Compound, Space group, Method, Remark, Formation energy referenced to the Amm2 phases of PbZrO₃ and BaZrO₃ [meV/atom]
barium lead zirconium oxide BaPb₂Zr₃O₉, C2, r2SCANh, doubtful: it includes the strain energy of another functional's geometry, 2.818
barium lead zirconium oxide Ba₂PbZr₃O₉, C2, HSE, -, 3.768